Calculated properties

r2SCAN+rVV10 run on 2-atom Ag cluster on TiN(111) terminated by a complete F layer at the positions of the next N layer, lowest-energy structure found, unreacted with the surface (remark: this method missed its lab check; an idealized termination) finished: energy gain per atom on clustering of isolated adatoms (positive if clustering is favorable) = 0.86 eV, binding energy of one atom to the rest of the adsorbed cluster, relative to an isolated adatom (positive if bound) = 1.72 eV, energy per atom relative to the bulk metal = 2.10 eV, binding energy per atom relative to free atoms (positive = bound) = 1.07 eV